Calculated properties

(101)-oriented tetragonal RuNb₈ surface (I4/mmm, No. 139), 12.3 Å thin film / DFT-r2SCAN / average nearest-neighbor distance 2.683 Å / film thickness (nucleus to nucleus) 11.02 Å / shortest interatomic distance d_min 2.570 Å
Rh₃Ru, thin film exposing the (100) face, approximately 8 Å thick, with Co on the outermost Ru sites / DFT-PBEsol / average nearest-neighbor distance 2.561 Å / thickness t measured between outermost atomic centres 5.608 Å / nearest-neighbor distance between a substituted site and the rest of the film 2.541 Å
(101)-oriented tetragonal RhMo₄V₅ surface (P4/mmm, No. 123), 11.9 Å thin film / DFT-r2SCAN / average nearest-neighbor distance 2.528 Å / film thickness (nucleus to nucleus) 10.98 Å / shortest interatomic distance d_min 2.362 Å
orthorhombic Mo₂S₃Te (Pmc2₁, No. 26), isolated sheet, 1-layer / r2SCAN+rVV10 / average nearest-neighbor distance 2.451 Å / thickness t measured between outermost atomic centres 3.481 Å / unit-cell edge length a 3.261 Å / b-axis lattice constant 5.613 Å
(101̄0)-oriented hexagonal Sn₂Ga₃FeSc₃ surface (P6̄2m, No. 189), 12.0 Å thin film / DFT-r2SCAN / average nearest-neighbor distance 2.589 Å / film thickness (nucleus to nucleus) 10.39 Å / shortest interatomic distance d_min 2.410 Å
(100)-oriented orthorhombic Al₂GaAs₃ surface (Cmc2₁, No. 36), 12.0 Å thin film / DFT-HSE06 / average nearest-neighbor distance 2.435 Å / film thickness (nucleus to nucleus) 10.44 Å / shortest interatomic distance d_min 2.400 Å
InPtMg, thin film exposing the (100) face, approximately 14 Å thick, with Ga on the outermost In sites / DFT-PBEsol / average nearest-neighbor distance 2.681 Å / thickness t measured between outermost atomic centres 12.09 Å / nearest-neighbor distance between a substituted site and the rest of the film 2.508 Å
(110)-oriented cubic CoRuMgSi surface (F4̄3m, No. 216), 10.3 Å thin film / DFT-r2SCAN / average nearest-neighbor distance 2.445 Å / film thickness (nucleus to nucleus) 9.228 Å / shortest interatomic distance d_min 2.372 Å
(110)-oriented monoclinic VNb₅ surface (C2/m, No. 12), 6.1 Å thin film / DFT-r2SCAN / average nearest-neighbor distance 2.617 Å / film thickness (nucleus to nucleus) 4.825 Å / shortest interatomic distance d_min 2.528 Å
(112̄0)-oriented trigonal BaGeOsO₆ surface (P312, No. 149), 7.7 Å thin film / DFT-HSE06 / average nearest-neighbor distance 1.902 Å / film thickness (nucleus to nucleus) 8.007 Å / shortest interatomic distance d_min 1.662 Å
(001)-oriented tetragonal ZnMg₂O₃ surface (P4/nmm, No. 129), 12.7 Å thin film / DFT-HSE06 / average nearest-neighbor distance 2.100 Å / film thickness (nucleus to nucleus) 10.56 Å / shortest interatomic distance d_min 2.086 Å
Fe2AlB2 (P4/mbm), (100) surface, 8.3 Å film / DFT-PBEsol / average nearest-neighbor distance 1.966 Å / film thickness (nucleus to nucleus) 6.898 Å / shortest interatomic distance d_min 1.732 Å
(0001)-oriented rhombohedral Pd₆Ca₂Si surface (R3̄m, No. 166), 5.0 Å thin film / DFT-PBEsol / average nearest-neighbor distance 2.466 Å / film thickness (nucleus to nucleus) 2.943 Å / shortest interatomic distance d_min 2.316 Å
(110)-oriented tetragonal AlRu₃Ta₄ surface (P4/mmm, No. 123), 6.3 Å thin film / DFT-r2SCAN / average nearest-neighbor distance 2.631 Å / film thickness (nucleus to nucleus) 4.735 Å / shortest interatomic distance d_min 2.547 Å
(100)-oriented orthorhombic ZnPt₅Sc₂ surface (Pbam, No. 55), 11.1 Å thin film / DFT-r2SCAN / average nearest-neighbor distance 2.650 Å / film thickness (nucleus to nucleus) 10.45 Å / shortest interatomic distance d_min 2.535 Å
Sc5ZrN6 (C2/m), (010) surface, 14.3 Å film / DFT-PBEsol / average nearest-neighbor distance 2.166 Å / film thickness (nucleus to nucleus) 12.46 Å / shortest interatomic distance d_min 2.094 Å
(112̄0)-oriented rhombohedral V₃PO₇ surface (R3m, No. 160), 12.0 Å thin film / DFT-HSE06 / average nearest-neighbor distance 1.720 Å / film thickness (nucleus to nucleus) 11.30 Å / shortest interatomic distance d_min 1.512 Å
(112̄0)-oriented hexagonal CuNiMo surface (P6̄m2, No. 187), 10.2 Å thin film / DFT-r2SCAN / average nearest-neighbor distance 2.423 Å / film thickness (nucleus to nucleus) 8.495 Å / shortest interatomic distance d_min 2.339 Å
Ca4ZnAl (P4/mmm), (110) surface, 10.4 Å film / DFT-r2SCAN / average nearest-neighbor distance 3.086 Å / film thickness (nucleus to nucleus) 7.992 Å / shortest interatomic distance d_min 3.030 Å
ε-InSe, isolated sheet, 1-layer / r2SCAN+D3(BJ) / average nearest-neighbor distance 2.645 Å / thickness t measured between outermost atomic centres 5.334 Å / unit-cell edge length a 4.016 Å
HfSi, thin film exposing the (001) face, approximately 8 Å thick, with Pt on the outermost Hf sites / DFT-PBEsol / average nearest-neighbor distance 2.496 Å / thickness t measured between outermost atomic centres 6.772 Å / nearest-neighbor distance between a substituted site and the rest of the film 2.351 Å
SrLa2Sn2 (P4/mbm), (100) surface, 4.5 Å film / DFT-r2SCAN / average nearest-neighbor distance 3.160 Å / film thickness (nucleus to nucleus) 3.267 Å / shortest interatomic distance d_min 2.948 Å
CaBa₅, thin film exposing the (101̄0) face, thickness ≈ 13 Å, indexed as {11-20} in the underlying hexagonal cell, Mg substituted for the outermost Ba / DFT-PBEsol / average nearest-neighbor distance 3.494 Å / thickness t measured between outermost atomic centres 8.983 Å / nearest-neighbor distance between a substituted site and the rest of the film 3.404 Å
(010)-oriented orthorhombic ScTeSe surface (Cmcm, No. 63), 14.5 Å thin film / DFT-r2SCAN / average nearest-neighbor distance 2.769 Å / film thickness (nucleus to nucleus) 13.60 Å / shortest interatomic distance d_min 2.654 Å
(010)-oriented monoclinic Au₆PdMg₂ surface (C2/m, No. 12), 5.9 Å thin film / DFT-r2SCAN / average nearest-neighbor distance 2.748 Å / film thickness (nucleus to nucleus) 3.942 Å / shortest interatomic distance d_min 2.663 Å
(112̄0)-oriented rhombohedral AmRbO₂F₂ surface (R3̄m, No. 166), 4.2 Å thin film / DFT-PBEsol / average nearest-neighbor distance 2.138 Å / film thickness (nucleus to nucleus) 2.992 Å / shortest interatomic distance d_min 1.812 Å
SrPdTe (I41md), (110) surface, 9.4 Å film / DFT-HSE06 / average nearest-neighbor distance 2.804 Å / film thickness (nucleus to nucleus) 8.347 Å / shortest interatomic distance d_min 2.571 Å
Pd8InAl2 (C2/m), (100) surface, 12.9 Å film / DFT-r2SCAN / average nearest-neighbor distance 2.538 Å / film thickness (nucleus to nucleus) 11.41 Å / shortest interatomic distance d_min 2.414 Å
BaSr5O6 (C2/m), (010) surface, 16.5 Å film / DFT-HSE06 / average nearest-neighbor distance 2.480 Å / film thickness (nucleus to nucleus) 14.62 Å / shortest interatomic distance d_min 2.414 Å
Mn2Ge (P63/mmc), (10-10) surface, 7.1 Å film / DFT-PBEsol / average nearest-neighbor distance 2.426 Å / film thickness (nucleus to nucleus) 6.385 Å / shortest interatomic distance d_min 2.354 Å
(010)-oriented monoclinic NbYO₄ surface (P2/c, No. 13), 16.2 Å thin film / DFT-PBEsol / average nearest-neighbor distance 1.941 Å / film thickness (nucleus to nucleus) 15.45 Å / shortest interatomic distance d_min 1.833 Å
(100)-oriented tetragonal CuAg₂Au₅ surface (I4/mmm, No. 139), 10.0 Å thin film / DFT-r2SCAN / average nearest-neighbor distance 2.791 Å / film thickness (nucleus to nucleus) 8.223 Å / shortest interatomic distance d_min 2.678 Å